CuGa3P2Se2 (P-4m2) | r²SCAN (remark: the crystal is unstable) | energy to give off solid Se 0.85 eV per Se atom
Sn3Se3S (P21/m) | r²SCAN (remark: the crystal is unstable) | energy to give off solid Se -0.05 eV per Se atom
Ga4TeSe3 (P63mc) | r2SCAN+rVV10 (remark: the crystal is unstable) | energy to give off solid Se 1.28 eV per Se atom
Mg5TeSe4 (I-4m2) | HSEsol (remark: the crystal is unstable) | energy to give off solid Se 2.785 eV per Se atom
defect chalcopyrite cadmium gallium selenide (I-4) | r²SCAN | energy to give off solid Se 0.95 eV per Se atom | mass that the first step gives off as Se 13.9 %
Ag2Ga2Se3S (C2) | r²SCAN | energy to give off solid Se 0.77 eV per Se atom | mass that the first step gives off as Se 19.0 %
Ag2MgSiSe3S (Pc) | r²SCAN (remark: the crystal is unstable) | energy to give off solid Se 0.35 eV per Se atom
HfSe2S (P21/m) | r²SCAN | energy to give off solid Se -0.02 eV per Se atom | mass that the first step gives off as Se 21.4 %
Mg2CdTeSe2 (Cmc21) | HSEsol (remark: the crystal is unstable) | energy to give off solid Se 1.562 eV per Se atom
Cu2InAlSe3S (P1) | r²SCAN (remark: the crystal is unstable) | energy to give off solid Se 0.68 eV per Se atom